Simulation summary

Calculations on a (100)-oriented PbAgSeF surface (P4/nmm) (thickness t = 8.2 Å) with vdW-DF3-opt2 yield a computed smallest direct gap of 1.393 eV.
Calculations on a (010)-oriented slab of La<sub>2</sub>OS<sub>2</sub> (~8 Å thick, indexed on the ordered crystal's axes, outermost S replaced by Te) with PBEsol+D3(BJ) yield a computed smallest direct gap of 0.569 eV.
Calculations on a (110)-oriented AlGaInP<sub>3</sub> surface (Cmc2<sub>1</sub>) (thickness t = 7.7 Å) with r2SCAN+D3(BJ) yield a computed smallest direct gap of 2.314 eV.
Calculations on the (110) surface of Rb2TeSe2 (Cmc21) (12.7 Å film) with LDA yield a computed smallest direct gap of 1.036 eV.
With HSE06, we obtain for a (11-20)-oriented Al<sub>2</sub>Ga<sub>2</sub>NP<sub>3</sub> surface (P3m1) (thickness t = 7.3 Å) a computed smallest direct gap of 2.532 eV.
With HSE06+D3(BJ), we obtain for a two-dimensional (2D) nanosheet of TiZr<sub>2</sub>S<sub>4</sub>Se<sub>2</sub> (Cm) (2L) a computed smallest direct gap of 1.306 eV.
Calculations on the (10-11) surface of CaSnO3 (R-3) (9.1 Å film) with HISS+SOC yield a computed smallest direct gap of 4.671 eV.
With HSE12s, we obtain for a (010)-oriented SnNaF<sub>2</sub>Br surface (P2<sub>1</sub>/m) (thickness t = 6.1 Å) a computed smallest direct gap of 4.549 eV.
Calculations on BeCN<sub>2</sub> (I-42d) with BEEF-vdW yield a computed smallest direct gap of 4.691 eV.
Calculations on HgPb2Br4 (C2/m) with HSE06 yield a computed smallest direct gap of 2.082 eV.
Calculations on the (001) surface of AgBS2 (C2/c) (6.9 Å film) with r2SCAN yield a computed smallest direct gap of 2.473 eV.
Calculations on a two-dimensional (2D) nanosheet of TaScS<sub>4</sub> (P2/m) (1L) with sX-LDA yield a computed smallest direct gap of 0.394 eV.
Calculations on a two-dimensional (2D) nanosheet of In<sub>2</sub>SiS<sub>3</sub> (P-1) (1L) with HISS yield a computed smallest direct gap of 3.204 eV and a hole mass (harmonic mean over directions) of 2.004 m_e.
With r2SCAN, we obtain for a (010)-oriented AlGaN<sub>2</sub> surface (Pna2<sub>1</sub>) (thickness t = 9.4 Å) a computed smallest direct gap of 2.870 eV.
With HSE06, we obtain for a (010)-oriented RhSbO<sub>4</sub> surface (P2<sub>1</sub>/c) (thickness t = 6.9 Å) a computed smallest direct gap of 2.235 eV.
With HSE06, we obtain for a (100)-oriented SnCs<sub>2</sub>BrI<sub>3</sub> surface (Immm) (thickness t = 11.5 Å) a computed smallest direct gap of 1.849 eV.